We ran RPBE on an ordered substitutional alloy with In occupying 1/16 of the Si sites in Si (Fd-3m, cubic) (charge-neutral Si15In cell with F-43m symmetry, under [111] uniaxial tensile stress, remaining stresses zero) and found that its tensile Cauchy stress σ at a strain of 15% is 14.9 GPa, its tensile Cauchy stress σ at a strain of 16.4% is 15.1 GPa, its tensile Cauchy stress σ at a strain of 17.5% is 15.0 GPa, its tensile Cauchy stress σ at a strain of 18.1% is 14.7 GPa, its tensile Cauchy stress σ at a strain of 18.8% is 14.3 GPa and its tensile Cauchy stress σ at a strain of 20% is 13.7 GPa.
We ran PBEsol on an ordered alloy with Y on 1 of 2 Al sites in AlN (P63mc) (wurtzite structure, neutral AlYN2 cell of symmetry P3m1, Y fills whole (0001) planes, in tension along [0001], other stresses relaxed) and found that its tensile Cauchy stress σ at a strain of 1% is 1.23 GPa, its tensile Cauchy stress σ at a strain of 2.5% is 3.32 GPa, its tensile Cauchy stress σ at a strain of 5% is 7.34 GPa, its tensile Cauchy stress σ at a strain of 7.5% is 11.8 GPa, its tensile Cauchy stress σ at a strain of 10% is 16.4 GPa and its tensile Cauchy stress σ at a strain of 12.5% is 20.5 GPa.
We ran RPBE on InP (F-43m, cubic) (constant hydrostatic P = 8 GPa, tension ∥ [100], other σij relaxed, σ and ε referenced to the state under P alone) (remark: past the first instability in r2SCAN) and found that its tensile Cauchy stress σ at a strain of 35% is 18.0 GPa.